DFT results

the reaction CH3CH(CH3)OH* → CH3CH(CH2)OH* + H* on Ru(0001) precovered with 0.6 cymene per nm², 1.59 nm² cell, cymene: p-cymene by harmonic transition-state theory on r2SCAN+rVV10//rev-vdW-DF2 (remark: the same calculation in rev-vdW-DF2 missed its lab check on clean surfaces' barriers; any barrier to entering the layer is left out; may be too fast, as any rise to the separated fragments isn't counted) → log10 of the reactive sticking coefficient at 300 °C, neglecting site blocking by the layer -0.6
CH3CH(CH3)OH* dissociation into CH3CH(CH2)OH* + H* on the Mo(110) surface at an acac coverage of 2.3 nm⁻², 1.75 nm² cell, acac: acetylacetonate by harmonic transition-state theory on optB88-vdW//rev-vdW-DF2 (remark: the same calculation in rev-vdW-DF2 missed its lab check on clean surfaces' barriers; the layer has a lower arrangement that the search missed; any barrier to entering the layer is left out; may be too fast, as any rise to the separated fragments isn't counted) → log10 of the reactive sticking coefficient at 300 °C, neglecting site blocking by the layer -7.1
splitting of surface-bound HI into hydrogen and iodine adatoms on the (111) face of rhodium already carrying 9.9 CO per square nanometer, 1.01 nm² cell by harmonic transition-state theory on RPBE//rev-vdW-DF2 (remark: any barrier to entering the layer is left out) → log10 of the reactive sticking coefficient at 300 °C, neglecting site blocking by the layer -13.5
the reaction Ir(EtCp)(cod)* → Ir(cod)* + (EtCp)* on Ir(211) precovered with 5.5 H per nm², 1.82 nm² cell, cod: 1,5-cyclooctadiene by harmonic transition-state theory on RPBE//rev-vdW-DF2 (remark: the barrier may be far too high, as the path may not begin at the reactant's lowest pose; any barrier to entering the layer is left out; DFT didn't follow the whole path; may be too fast, as any rise to the separated fragments isn't counted) → log10 of the reactive sticking coefficient at 300 °C, neglecting site blocking by the layer -17.6